compound & symmetry & system & method & result & observed \\
\hline
bismuth telluride (Bi$_{2}$Te$_{3}$) & R$\bar{3}$m & isolated sheet, 3 ML & PBEsol0 & conduction band minimum below the vacuum level 4.2 eV & Bi2Te3 (R-3m): electron affinity 5.2 eV \\
ScTaMo$_{4}$ intermetallic & F$\bar{4}$3m & Pb substitutional on Ta, 1 in every 4 substituted & MACE-MPA-0 (machine-learned potential) & energy of substitution 1.2 eV & - \\
GeSiO$_{4}$ & Cmmm & - & r2SCAN+D3(BJ) & calculated E$_{g}$ 3.8 eV & - \\
RbNaF2 & P4/mmm & (110) surface, 13.2 Å film & HSE06@PBE & calculated E$_{g}$ (direct) 6.453 eV & - \\